Simulation summary

HSE06-D3(BJ)//r²SCAN+rVV10 with a ωB97M-V cluster correction gives the reaction Si3H8(g) → SiH(SiH3)2* + H* (dissociative adsorption) at two bonded surface atoms (bare Si and bare Si) on otherwise H-covered Si(110) (1.25 nm² cell) (remark: not checked against measurements) an adsorption energy of the reactant before it reacts (negative values mean binding) of -0.73 eV and an energy of the product relative to the separated reactants of -2.65 eV.